MoWAu4 (space group Amm2) by r²SCAN -> cell volume per atom 16.7 Å³/atom
Sc5Co4Cu (space group P4/mmm) by r2SCAN+rVV10 -> cell volume per atom 15.2 Å³/atom
TiVNi2Si2Ge2 (space group Fmmm) by GGA-PBEsol -> cell volume per atom 12.8 Å³/atom
NiPdCuSn (space group F-43m) by r²SCAN -> cell volume per atom 14.3 Å³/atom
Rh2NiAl3 (space group P4/mmm) by SevenNet-0 (machine-learned potential) -> cell volume per atom 13.1 Å³/atom
Cd2ZnHg5S2Te6 (space group Cm) by GGA-PBEsol -> cell volume per atom 31.1 Å³/atom
Sr4Ag2Cu2BiAs3 (space group Imm2) by r²SCAN -> cell volume per atom 25.2 Å³/atom
V5Au (space group Cmmm) by MACE-MPA-0 (machine-learned potential) -> cell volume per atom 14.1 Å³/atom
Cs2K2Mg4SbAs3 (space group I4mm) by HSE -> cell volume per atom 31.1 Å³/atom
Al2Si2O7 (space group P21/c) by rigid-ion Morse (force field) -> cell volume per atom 10.2 Å³/atom
Mg2HgZnSe4 (space group I-42m) by HSE -> cell volume per atom 26.2 Å³/atom
Hg2Zn2STe3 (space group P1) by r²SCAN -> cell volume per atom 29.5 Å³/atom